Cu2ZrSSeTe [C2/m], (001) surface, 21.1 Å film; DFT (PBEsol); surface energy 0.4 J/m²
Ti4C3Sb [P6_3/mmc], nitrogen atom occupying a carbon lattice site (site 2 of 2), 16.7% N; TASK; density of states within about 0.4 eV of the Fermi level 0.427 states/eV per atom
A15 Mo3Si [Pm-3n], sodium atom occupying a molybdenum lattice site, 1 in 24; DFT (PBEsol); density of states within about 0.4 eV of the Fermi level 0.497 states/eV per atom
InZnScY [F-43m], neutral missing indium atom, 32-atom cell; SG4; density of states within about 0.4 eV of the Fermi level 0.838 states/eV per atom
HgTeSe2 [C2/m], 2D form, 5 layers; DFT-LDA; electron affinity 4.7 eV
PtRhMnMg, slab cut parallel to the (110) plane, about 9 Å thick, with Zn for the outermost Mg; DFT (PBEsol); mean distance to the nearest neighbour 2.590 Å; height between the outermost atoms 6.637 Å; distance from a replaced site to the nearest atom of the rest of the film 2.624 Å
Zr2Ti2C3 [C2/m], (001) surface, 15.8 Å film; MS-B86bl; calculated band gap 0.0 eV
Hf3Co4Ge4 [C2/m], W substituting for Hf (6-fold site), 1 in 9; DFT (r2SCAN); density of states within about 0.4 eV of the Fermi level 0.608 states/eV per atom
Au3InGaSb [P21/m], (100) surface, 7.7 Å film; HSEsol (remark: doubtful: it includes the strain energy of another functional's geometry); surface energy 0.8 J/m²
Ni6Pt [R-3m], (11-20) surface plane, 3.8 Å film; DFT (r2SCAN); density of states within about 0.2 eV of the Fermi level 1.191 states/eV per atom; spin polarisation near the Fermi level -69.12 %; largest spin moment on one atom 0.969 μB
gamma-FeLiO2, (0 0 1) surface plane, 8.1 Å film; DFT (r2SCAN); magnetic moment 1.2 μB per atom
Ti2CGe [R-3m], neutral antisite germanium on the titanium sublattice, 28-atom cell; rMS-RPBEl; density of states within about 0.4 eV of the Fermi level 0.451 states/eV per atom
SnPd4 [Fdd2], (1 0 0) surface plane, 7.2 Å film; hybrid DFT (HSE06) (remark: doubtful: the cells may differ in a second way, such as a distortion that only some of them made, so their differences needn't come from the stated change); density of states within about 0.2 eV of the Fermi level 0.286 states/eV per atom
AlCoIr2 [P3m1], (11-20) surface plane, 5.4 Å film; DFT (PBEsol); calculated band gap 0.0 eV
Ag2Au5Pd2 [C2/m]; DFT (r2SCAN); density of states within about 0.2 eV of the Fermi level 0.301 states/eV per atom
Ag2AuSr [R3m], (11-20) surface plane, 4.7 Å film; DFT-LDA (remark: doubtful); work function 4.0 eV